Simulation summary

Formula & Symmetry & Functional & Bulk modulus K [GPa] \\
\hline
Zr2ZnAs & Amm2, no. 38 & r2SCAN & 129 \\